First-principles data

Q: What does r²SCAN-D4/SMD//B3LYP-D4 give for the aqueous cleavage of the Si-O bond of Si(OH)F2-OSiH3 (a cluster model of SiO2) by water (helped by H3PO4) (3 further explicit waters, etchant at 1 mol/L, associative path) (remark: this method missed its lab check; in ωB97M-V/SMD it lies below a neighboring minimum, so is no barrier from that side)?
A: The free energy of the H-transfer transition state TS3 relative to the isolated reactants at 25 °C is 24.1 kJ/mol.

Task: estimate the r²SCAN+rVV10 on rescaled PBEsol geometries result for the densely packed, square-faceted A step on the (111) facet of cubic aluminum (space group Fm-3m, No. 225) (no reconstruction, monolayer-high, from the (223) vicinal surface with 11.5 Å wide terraces) (remark: this method missed its lab check; not converged with the slab's thickness or the k-mesh).
Answer: step formation energy E_step per unit cell along the step 278 meV and E_step per unit length 98.8 meV/Å

Task: estimate the r²SCAN result for germanium-site phosphorus paired with germanium-site boron in zinc-blende GeSi (space group F-43m, No. 216) (atomically ordered alloy, defect with charge q = 0) (remark: such values missed their lab check; one k-point can split like atoms by about 0.3 eV).
Answer: Ge 2p ΔBE (initial state, defective minus perfect crystal, 4-atom average at 3.3 Å from the defect center) 0.04 eV, Ge 2p ΔBE (initial state, defective minus perfect crystal, 2-atom average at 4.3 Å from the defect center) -0.06 eV, initial-state Ge 2p core-level binding energy shift relative to the pristine crystal for an atom 5.1 Å from the defect center -0.08 eV, Ge 2p ΔBE (initial state, defective minus perfect crystal, 3-atom average at 5.2 Å from the defect center) 0.12 eV and initial-state Ge 2p core-level binding energy shift relative to the pristine crystal for an atom 5.9 Å from the defect center 0.18 eV

Q: What does r²SCAN-D4//rev-vdW-DF2 give for solid In(acac)(Me)2 (molecular crystal, space group P-1, 2 formula units per primitive cell) (remark: the same calculation in rev-vdW-DF2 missed its lab check on differences between like compounds)?
A: The vibrationless sublimation energy Δ_subE at 0 K is 97.1 kJ/mol, the enthalpy change on sublimation at 298 K is 90.8 kJ/mol and the D4 term of the sublimation energy excluding zero-point and thermal effects is 46.7 kJ/mol.